At the HSE06 level, neutral V_Y (next to 4 Pt and 12 Zn) in Y3Pt2Zn9 (space group C2/m) (supercell size: 28 atoms) shows a DOS within ~0.4 eV of E_F of 0.401 states/eV per atom.
According to PBEsol, Fe8Al (space group I4/mmm) has a DOS within ~0.4 eV of E_F of 1.004 states/eV per atom, a spin polarization ratio near the Fermi energy of 25.42 % and a largest local spin magnetic moment μ_spin of 2.140 μ_B.
According to HSE06, CaIn2SnBi2 (space group Pmc21) has a DOS within ~0.4 eV of E_F of 0.370 states/eV per atom.
At the r2SCAN+SOC level, La substituting for Y (17-fold site) in Y3Ag3Ga8 (space group C2/m) (1 in 6) shows a DOS within ~0.4 eV of E_F of 0.265 states/eV per atom.